DFT results

Sn₂SeBr₂ in R3̄m by r2SCAN+rVV10 → total magnetic moment per atom 0.0 μB/atom
Rb3AgSe in Pnma by r²SCAN → total magnetic moment per atom 0.0 μB/atom
Th₂ZrO₆ in Fmm2 by HSE06 → calculated minimum direct band gap 5.22 eV, D_calc 8.95 g/cm^3
CuMgScS₃ in P6₃mc by r2SCAN+rVV10 → total magnetic moment per atom 0.0 μB/atom
TmMg₃ in C2/m by GGA-PBE → compression modulus 40 GPa
chalcopyrite-type BeSiP₂ by derived from the RPA on formation and cohesion (on PBEsol's orbitals) → E_form(RPA) normalised by the number of P atoms -0.96 eV
CaBe4CdAs4 in P-3m1 by HSE06 → volume 17 Å³/atom
LiMn₂Ge in Fm3̄m by r²SCAN → formation energy -0.2 eV/atom